Simulation summary

- clean Si-Co-Si trilayer-terminated CoSi2(111), surface Co atom (bonded to 7 Si, and to W of the adsorbate; 0.7 Å below the adsorbate-free surface's top heavy atom) beside intact adsorbed WOCl4, at a coverage of 0.91/nm²: r2SCAN+rVV10 (remark: partly dissociated, with a bond stretched by over 18%; at best metastable, as a reacted form is lower) minimum Co–Si bond length 2.20 Å, Co-Si bond length (max) 2.32 Å, r(Co_surf–W_ads) 2.72 Å